Simulation summary

Calculations on MoSbS₄ [P1̄, triclinic] with r2SCAN+rVV10 yield an energy of formation of -0.59 eV/atom. Measurements on LiMgBi (F-43m) find a band gap of 0.4 eV (antifluorite type). With HSE06, we obtain for half-Heusler LiMgBi [F4̄3m, cubic] a computed least direct gap of 1.12 eV. Calculations on MoCrAl₂Ge₂ [C2, monoclinic] (double counting: fixed, bands: pbesol, kelvin: 300) with PBEsol+DMFT at 300 K with a fixed double counting yield a magnetic ions' share of the states at the poorer edge of the gap by DMFT, taken as 0 if there is no gap or a wide band sets it of 0.00 %. Calculations on Mn2NbSn [Fm-3m] (double counting: fixed, bands: r2scan, kelvin: 600) with r2SCAN+DMFT at 600 K with a fixed double counting yield a magnetic ions' share of the states at the poorer edge of the gap by DMFT, taken as 0 if there is no gap or a wide band sets it of 0.00 %. With r2SCAN+DMFT at 300 K with a fixed double counting, paramagnetic, we obtain for Co2Rh3 [P-3m1] (double counting: fixed, bands: r2scan, kelvin: 300) a paramagnet's gap by DMFT of 0.0 eV, a paramagnet's largest lasting local moment along one axis by DMFT of 0.49 μB and a largest instantaneous local moment along one axis by DMFT of 1.62 μB. With r2SCAN, we obtain for SrNb₂ [I4/mmm, tetragonal] an energy of formation of 0.33 eV/atom. With r2SCAN, we obtain for La₂AlO₄ [P2₁/c, monoclinic] a volume of 16.5 Å³/atom. When CoSe (P63/mmc) is measured, the formation enthalpy is -14.6 kcal/mol (298 K). With r2SCAN, we obtain for tetragonal cobalt(II) selenide [P4/nmm, tetragonal] an energy of formation of -0.21 eV/atom. Calculations on TiRu₂ [P3̄m1, trigonal] with r2SCAN yield a net moment of 0.00 μB/atom. With r2SCAN, we obtain for Ni₆Ir [Cmcm, orthorhombic] a volume of 11.2 Å³/atom. With PBEsol+DMFT on the frontier bands at 600 K, paramagnetic, we obtain for Ba3V2O7 [I4/mmm] (bands: pbesol, kelvin: 600) a paramagnet's gap by DMFT on the frontier bands of 0.0 eV, a mass enhancement by DMFT on the frontier bands of 3.2, an electronic heat capacity coefficient γ by DMFT on the frontier bands, per formula unit of 35.2 mJ/(mol K²) and a paramagnet's lasting local moment along one axis by DMFT on the frontier bands of 0.7 μB. With r2SCAN, we obtain for the (116) facet of La₂Mn₂ThP₂O₄ [I4/mmm, tetragonal] an ionization energy of 3.52 eV. With r2SCAN+U, we obtain for Fe₅AlMo₂O₁₂ [R3, rhombohedral] a largest atomic moment of 3.96 μB, a magnetisation of 0.50 T and a lead of parallel spins over the best other order of -165 meV per magnetic atom. With r2SCAN, we obtain for ZrNbWN5 [C2/m] a volume of 13.4 Å³/atom. Calculations on the (0001) facet of CsZr₃F₁₃ [R3̄m, rhombohedral] with r2SCAN+rVV10 yield an ionization energy of 8.66 eV. Calculations on Sc₂Te₂S [C2/c, monoclinic] with r2SCAN+rVV10 yield a net moment of 0.00 μB/atom. Calculations on Mg3Sb2As4 [C2/m] with r2SCAN+rVV10 yield an energy of formation of -0.25 eV/atom. With r2SCAN, we obtain for TiCrIr2 [I4/mmm] a largest atomic moment of 2.81 μB, a magnetisation of 0.00 T, a size of the spin polarisation at Fermi level of 0.00 % and a lead of parallel spins over the best other order of -106 meV per magnetic atom. Experiment gives CrN (NaCl type, Fm-3m) a cohesive energy of 5.14 eV per atom. Experiment gives CrN (fcc, Fm-3m) a density of 6.12 g/cm³. Calculations on zinc-blende chromium nitride with r2SCAN yield a density of 5.18 g/cm³, an energy above competing phases of 194 meV/atom, a cohesive energy of 4.81 eV/atom and a states at Fermi level of 0.31 per eV per atom. With PBEsol, we obtain for Ti₂CrMn₂C₂ [I4/mmm, tetragonal] a volume of 10.7 Å³/atom. With r2SCAN, we obtain for TlOsO₄ [I4₁/amd, tetragonal] a volume of 18.8 Å³/atom. Calculations on Hf₃Fe₆H₈ [I4₁/a, tetragonal] with PBEsol yield an energy of formation of -0.22 eV/atom. With r2SCAN+rVV10, we obtain for Ca2Bi2SiO4(PO4)2 [P1] an energy of formation of -2.54 eV/atom. Calculations on Hf₂Os₆B [Fm3̄m, cubic] with r2SCAN yield a volume of 14.5 Å³/atom.